DFT results

Crystal, Case, Method, Remark, "Reaction energy per molecule (from the uncoated surface and the gas, negative if favourable) [eV]"
bare Cu(111) surface, "ordered monolayer of the thiol C12H10S (R-SH → RS* + ½ H2, R = biphenyl-4-yl), packing density 4.55 molecules/nm², 2 per supercell", BEEF-vdW on rev-vdW-DF2 geometries, not checked against measurements; without the metal adatoms that real thiolates bind, -1.11